formula; system; functional; remark; initial-state In 1s binding-energy shift (relative to its element's mean in the defect-free film) [eV]; initial-state In 1s binding-energy shift (relative to the same atom without the defect) [eV]
low-density a-InGaZnO₄ model with ρ = 5.53 g·cm⁻³; "In atom (bonded to 5 O; 3.66 Å from the defect) at an O vacancy holding two H (charge 0; as two H on metals; the missing O was bonded to 2 In and 2 Zn; nearest metals In at 2.0 Å, Zn at 2.2 Å, In at 2.3 Å, Zn at 2.5 Å and Zn at 3.5 Å)"; r²SCAN; "not checked against measurements; a learned potential made the glass; with the core hole its sign may differ"; 0.49; -0.29